DFT results

Calculations on a surface Ru atom (bonded to 6 Al and 4 Ru, and to O and C of the adsorbate; 0.1 Å above the adsorbate-free surface's top heavy atom; one of 2 alike) beside reacted tricarbonyl(2,3-dimethylbutadiene)ruthenium (split into C8H10O2Ru (on Al and Ru) and CO (on Ru)) on clean RuAl(110) (surface coverage 1.00 nm⁻²) with r²SCAN+rVV10 (remark: other products may be lower) yield a shortest Ru–Al bond length of 2.52 angstrom, a longest Ru–Al bond length of 2.64 angstrom, a shortest Ru-Ru bond distance of 2.93 angstrom, a maximum bond distance r_max(Ru–Ru) of 3.04 angstrom, a distance from surface Ru to the bonded O atom of the adsorbate of 2.20 angstrom and a distance from surface Ru to the bonded C atom of the adsorbate of 2.31 angstrom.